{"compound": "O at an interstitial site in amorphous In-Ga-Zn oxide (In:Ga:Zn = 4:1:1 at. ratio)", "system": "at a site where it rests at charge 0 as a peroxide ion, with O bonded to In at 2.15 Å, In at 2.37 Å, and O bonded to In at 2.15 Å, In at 2.28 Å, In at 2.38 Å", "method": "HSE06 (relaxed in HSE06)", "remark": "a learned potential made the glass; not checked against measurements, and a related check on crystals missed; the RPA puts such levels lower in energy; one site in one model", "trap depth E_c − E_t (0/-2) [eV]": 0.46}
{"compound": "amorphous In-Ga-Zn oxide (In:Ga:Zn = 2:1:3)", "system": "O atom (bonded to 1 In, 1 Ga and 1 Zn; 2.54 Å from the defect) at an O vacancy (charge 0; the missing O was bonded to 1 In, 1 Ga and 2 Zn; nearest metals Ga at 1.7 Å, In at 1.9 Å, Zn at 2.0 Å, Zn at 2.6 Å and Ga at 2.8 Å)", "method": "r2SCAN", "remark": "not checked against measurements; a learned potential made the glass; it may ionize in a larger cell; with the core hole its sign may differ", "initial-state ΔBE(O 1s) vs. the O mean in the defect-free film [eV]": -0.63, "initial-state chemical shift of the O 1s XPS binding energy from the same atom's defect-free value [eV]": 0.05}
{"compound": "monocation [Ru(CH3N5)(OH)2(H2O)3]⁺ in water solution", "system": "octahedral, doublet, ligand bound by 1 ring N, protonated at ring N; ligand, in any protonation state: 5-aminotetrazolate", "method": "B3LYP-D4/C-PCM with no outer waters", "highest harmonic frequency [cm^-1]": 3808}
{"compound": "isolated neutral V–Pt diatomic system", "system": "lowest electronic state found, classical scattering by the repulsive part of the potential, by centre-of-mass energy", "method": "scalar-relativistic ωB97M-V", "remark": "not checked against measurements", "diffusion cross section at 100 eV [Å²]": 4.12, "diffusion cross section at 300 eV [Å²]": 2.70, "diffusion cross section at 1000 eV [Å²]": 1.56, "diffusion cross section at 3000 eV [Å²]": 0.848}
{"compound": "w-ZnO:Mg with Mg at 66.7% of cation sites", "system": "stress-free, one quasi-random Mg32Zn16O48 cell", "method": "r²SCAN+rVV10", "remark": "this method missed its lab check", "ε_∞ perpendicular to c": 3.18, "ε_∞,∥": 3.25}
{"compound": "diamond cubic Si", "space_group": "Fd-3m", "system": "N at a substitutional site (N_Si), in its lowest form at each charge", "measured": "Si (Fd-3m): defect level below the conduction band = 0.045 eV (for N, donor, electrical)", "method": "HSE06", "trap level E_t − E_v (+1/0) [eV]": 0.48, "pressure coefficient of the (+1/0) transition level relative to the valence band maximum [meV/GPa]": 47, "pressure coefficient of the energy separation from the (+1/0) level up to the CBM [meV/GPa]": -65}
{"compound": "gas-phase dissociation BH2Me⁺ → BHMe⁺ + H", "method": "ωB97M-V//ωB97X-D3(BJ)", "remark": "not checked against measurements", "D(0 K) [eV]": 0.49}
{"compound": "[TiO(H2O)5]²⁺ + H4SiO4 ⇌ [Ti(H3SiO4)(OH)(H2O)4]²⁺ + H2O in water", "system": "ligand, in any protonation state: silicate", "method": "PBE0-D3(BJ)/SMD//B3LYP-D4 with no outer waters", "remark": "not checked against measurements, and ωB97M-V/SMD's mean absolute error on binding constants is 8.1 log units", "log K_eq at 25 °C": 1.0}
{"compound": "aqueous Si(OH)3-NHBH2 + HF + H3O⁺ reaction (Si–N cleavage, SiBN cluster model)", "system": "3 further explicit waters, etchant at 1 mol/L, its parts already together, associative path", "method": "LC-ωPBE-D3(BJ)/SMD//B3LYP-D4", "remark": "this method missed its lab check", "relative Gibbs energy of the post-reaction complex (25 °C, separated reactants as zero) [kJ mol⁻¹]": -40.3}
{"compound": "amorphous InGaZnO4 quenched at 270 K/ps", "system": "Ga atom (bonded to 4 O; 3.63 Å from the defect) at interstitial H (charge +1; as a hydroxyl; nearest metals Zn at 2.4 Å, Zn at 2.5 Å, Ga at 2.6 Å, In at 2.8 Å and Zn at 2.8 Å)", "method": "HSE06 on r²SCAN geometries", "remark": "such values missed their lab check; a learned potential made the glass; includes a lasting rearrangement of the glass; the sign means little, as η is near 1", "nuclear quadrupole coupling constant C_Q of ⁷¹Ga [MHz]": -20.4}
{"compound": "a-HfO2 slab with 6.7 surface OH per nm²", "system": "reaction O-H* + Ru(tmm)(CO)3 → O-Ru(CO)3(tmm·H)* (Ru(tmm)(CO)3 = tricarbonyl(trimethylenemethane)ruthenium) at a full inhibitor layer of butanethiol (bound by BuSH + OH* → C4H9S* + H2O; 3.3 per nm²), 1.19 nm² cell", "method": "ωB97M-V//r²SCAN+rVV10", "remark": "not checked against measurements; one patch of a glass that a learned potential made", "reaction energy with the products still adsorbed, referenced to the separated reactants [eV]": 0.84}
{"compound": "reaction Ta(N(CH3)2)2N* → Ta(N(CH3)2)2* + N* on N-terminated ε-TaN(10-11)", "method": "r²SCAN+rVV10//rev-vdW-DF2", "remark": "the same calculation in rev-vdW-DF2 missed its lab check; the saddle has no imaginary mode on a rigid slab", "E_a from the adsorbed reactant [eV]": 1.78}
{"compound": "Ti_W-V_Se defect pair in a free-standing 2H-WSe2 monolayer", "method": "r²SCAN+rVV10", "remark": "not checked against measurements", "association energy (positive if bound) for neutral defects [eV]": 0.11}
{"compound": "gas-phase reaction HfCpCl3 + cyclo[CH2SiH2CH2SiH2] → Hf(CH2SiH2CH2SiH2(cyclo[CHCHCHCHCH]))Cl3", "system": "second reactant: a molecular model of a carbosilane ring of two Si; surface modeled: a low-k organosilicate", "method": "ωB97X-D3(BJ)", "distance between the Hf and C atoms of the reacting bond in the first reactant [Å]": 2.47, "first-reactant Mayer bond order for the Hf–C bond that undergoes reaction": 1.82, "atomic charge of Hf in the first reactant from Hirshfeld population analysis [e]": 0.56, "internuclear distance of the reacting Si–C bond in the second reactant [Å]": 1.89, "Si–C Mayer bond order in the second reactant (reacting bond)": 1.03, "partial atomic charge (Hirshfeld) on the reacting silicon of the second reactant [e]": 0.34}
{"compound": "wurtzite GaN", "space_group": "P63mc", "system": "substitutional Hg on the Ga site (Hg_Ga), net spin 2 μB at charge +1 and 1 μB at charge 0", "method": "HSE06", "remark": "such energies were too low in their lab check", "vertical luminescence energy for conduction-band electron capture, initial defect charge +1 [eV]": 2.58, "vertical optical transition energy for hole ionization at q = +1 [eV]": 0.64}
{"compound": "SiO2/Si(001) (model 3)", "system": "Si atom (bonded to 4 Si at 2.36 to 2.43 Å; 0.5 Å into the Si from the interface) in a stack", "method": "PBEsol ΔSCF on HSE06 geometries", "remark": "atoms' shifts narrowly missed their lab check; one small model of the interface; the frozen core made Si's shifts 12% too large in test molecules", "Si 2p binding energy shift relative to the average inside the Si layer [eV]": 0.08, "initial-state shift ΔE_B of the Si 2p level relative to its mean in the interior of the silicon [eV]": -0.03, "final-state contribution to the Si 2p core-level shift relative to the mean line inside the silicon [eV]": 0.11}
{"compound": "ZrO2 + 6.25 at.% Y (cation basis), orthorhombic Pbca, antipolar, with 1.56% of O sites empty to balance the dopant charge", "system": "clamped to the polar phase's (001) plane at -2% biaxial strain, in its own lowest orientation, one quasi-random Zr30Y2O63 cell", "method": "PBEsol", "remark": "not checked against measurements", "relative energy with respect to the ferroelectric Pca2_1 film [meV per formula unit]": -35.8}
{"compound": "bare W(110)", "system": "reaction triazole → C2H3N3* (with its ring open; triazole = 1,2,4-triazole), 1.13 nm² cell", "method": "r²SCAN+rVV10", "remark": "not checked against measurements", "energy change from isolated reactants to adsorbed products, surface annealed [eV]": -5.13}
{"compound": "the reaction CH2CNCH2* → CH2CNCH* + H* on Al-terminated RuAl(100)", "method": "harmonic transition-state theory on optB88-vdW//rev-vdW-DF2", "remark": "the same calculation in rev-vdW-DF2 missed its lab check on barriers; the barrier may be too low, as DFT didn't follow the whole path", "log10 of the forward rate constant in s⁻¹ at 200 °C": -4.4, "log10 of the forward rate constant in s⁻¹ at 300 °C": -1.2, "log10 of the forward rate constant in s⁻¹ at 400 °C": 1.0, "log10 of the reverse reaction rate per site in s⁻¹ at unit coverages and 300 °C": 4.9}
{"compound": "dissociation step *SiF3N(CH3)2 → *N(CH3)2 + *SiF3 on the (111) facet of NiSi terminated by both Ni and Si", "method": "rev-vdW-DF2", "N-Si bond length in the transition state (breaking bond) [Å]": 1.91, "magnitude of the TS imaginary frequency with the slab atoms held fixed [cm^-1]": 66, "transition-state net Bader charge of the adsorbate [e]": -0.38, "zero-point energy contribution to the forward activation barrier [eV]": -0.02}
{"compound": "aqueous-phase reaction of HF, aided by H3O⁺, with the silicon nitride model compound Si(NH2)2(OH)-N(SiH3)2 to break the Si–N bond", "system": "3 further explicit waters, etchant at 1 mol/L, its parts already together, associative path", "method": "LC-ωPBE-D3(BJ)/SMD//B3LYP-D4", "remark": "this method missed its lab check; the change with temperature is unreliable; probably overstates the barrier, as another protonated group would leave first; ωB97M-V's Si-N barriers are far below those from measured etch rates", "per-bond log10 TST rate (rate in s⁻¹) for 1 M preassociated etchant at T = 80 °C": 6.7}
{"compound": "amorphous SiO2 with 4.1 OH per nm²", "system": "band of the antisymmetric Si-Cl stretch of Cl bonded to Si (3 modes per cell) at the reacting site after the step O-H* + Si2Cl6 → O-Si(SiCl3)Cl2* + HCl (SiCl3 = trichlorosilyl), 1.5 nm² cell", "method": "rev-vdW-DF2", "remark": "such values missed their lab check in r2SCAN+rVV10; one small patch, and a learned potential made the glass; the product may have lower forms", "harmonic band position averaged over modes with intensities as weights [cm^-1]": 574}
{"compound": "(H2)_i in amorphous In–Ga–Zn–O (In:Ga:Zn = 3:2:1)", "system": "mean over sites beside voids", "method": "HSE06 (relaxed in HSE06) + transition-state theory with r²SCAN prefactors", "remark": "a learned potential made the glass; not checked against measurements", "log10 k for the minimum-barrier hop of H2 to a new site (k in s⁻¹), q = 0, at 100 °C": -3.2, "log10 k for the minimum-barrier hop of H2 to a new site (k in s⁻¹), q = 0, at 250 °C": 1.2, "log10 k for the minimum-barrier hop of H2 to a new site (k in s⁻¹), q = 0, at 400 °C": 3.6}
{"compound": "OH⁻ formation from gaseous IrO2(OH)2 by electron-induced ion-pair dissociation, leaving IrO2(OH)⁺", "method": "ωB97M-V//ωB97X-D3(BJ)", "remark": "not checked against measurements", "0 K thermochemical limit for the reaction [eV]": 10.25}